## CaRh2 in Fd-3m, neutral Rh-on-Ca antisite, 24-atom cell, Ca-rich
r²SCAN results
formation energy: 3.38 eV

## Li3AsO4 in Pmn2_1, neutral missing O atom (v_O) (site 3 of 3), 32-site supercell, all Δμ = 0 relative to the elemental phases
r2SCAN+D4 results
remark: doubtful: it includes the strain energy of another functional's geometry
formation energy: 3.56 eV

## Mo6LaS8 in R-3, neutral La self-interstitial (La_i), 30-site supercell, all Δμ = 0 relative to the elemental phases
r²SCAN results
formation energy: -0.16 eV

## B2 CuPd, neutral antisite Pd on the Cu sublattice (Pd_Cu), 32-site supercell, μ_Cu at the Cu-rich limit
PET-OMat-S (machine-learned potential) results
formation energy: 0.76 eV

## Sn3Ge3Si4 in Cm, neutral Sn vacancy (next to 4 Ge), 30-atom cell, from the pure elements
rev-vdW-DF2 results
remark: doubtful: it includes the strain energy of another functional's geometry
formation energy: 0.46 eV

## NiPdP in P31m, neutral interstitial C atom (C_i), 27-site supercell, all Δμ = 0 relative to the elemental phases
GGA-PBE results
remark: doubtful: it includes the strain energy of another functional's geometry
formation energy: 4.75 eV

## NbRu2Ir in P4/mmm, neutral Ru vacancy, 32-atom cell, from the pure elements
GGA-PBEsol results
formation energy: 2.70 eV

## K in Im-3m, neutral K self-interstitial (K_i), 32-site supercell, all Δμ = 0 relative to the elemental phases
PET-OMAD-S (machine-learned potential) results
formation energy: 0.50 eV